With r2SCAN+rVV10, we obtain for HgGaAlTe4 (I-4, tetragonal) a net magnetic moment of 0.0 μB per atom.
With r2SCAN+rVV10, we obtain for LiAgNb2O6 (Cc, monoclinic) a net magnetic moment of 0.0 μB per atom.
With r2SCAN, we obtain for LaBeO(BO3) (P3, trigonal) a net magnetic moment of 0.0 μB per atom.
With r2SCAN+rVV10, we obtain for LiInSiSe4 (P222_1, orthorhombic) a net magnetic moment of 0.0 μB per atom.
Calculations on Cs2PoSeS (Imm2) with r2SCAN yield a net magnetic moment of 0.0 μB per atom.
With r2SCAN, we obtain for Ba4AlSi3 (C2/m) (remark: the magnetic order is undecided) a net magnetic moment of 0.1 μB per atom.
Calculations on hexagonal elpasolite Cs2NaAlF6 (R-3m) with r2SCAN yield a net magnetic moment of 0.0 μB per atom.
Calculations on Ba2Zn3Se (R-3m) with PBE yield a net magnetic moment of 0.0 μB per atom.
Calculations on MgPd2Hg (P4/mmm, tetragonal) with r2SCAN yield a net magnetic moment of 0.0 μB per atom.
Calculations on LuPd2CdSb2 (P-4m2, tetragonal) with PBEsol yield a net magnetic moment of 0.0 μB per atom.
Calculations on cubic double perovskite barium zinc tungstate with HSE06 yield a net magnetic moment of 0.0 μB per atom.
With r2SCAN+rVV10, we obtain for NaTa3O7 (I-4m2, tetragonal) a net magnetic moment of 0.0 μB per atom.
Calculations on NaMoO2(PO4) (P2_1/c, monoclinic) with r2SCAN yield a net magnetic moment of 0.0 μB per atom.
Calculations on MgBeBr4 (C2/m, monoclinic) with rev-vdW-DF2 yield a net magnetic moment of 0.0 μB per atom.
Calculations on LiBaBr3 (Cmcm) with r2SCAN yield a net magnetic moment of 0.0 μB per atom.
Calculations on Na2AgBi2 (Amm2, orthorhombic) with r2SCAN yield a net magnetic moment of 0.0 μB per atom.